DFT results

compound	space group	system	theory	result
BiTi3	#5	-	MVS	density of states within about 0.4 eV of the Fermi level 0.908 states/eV per atom
Rh3V2Mg	#123	-	r2SCAN+rVV10	energy of formation -0.43 eV per atom
Sn3Rh5	#65	Ru_Rh (next to 6 Rh and 6 Sn), 1/20 substitution	DFT-r2SCAN	lattice constant a 7.309 Å; lattice constant b 8.435 Å; lattice constant c 4.143 Å; mean distance from the doped site to its 12 nearest neighbours 2.841 Å; change in volume per atom -0.038 %
Fe2Na2OSe2	#139	(100) surface plane, slab thickness = 10.0 Å	DFT-r2SCAN	calculated band gap 0.00 eV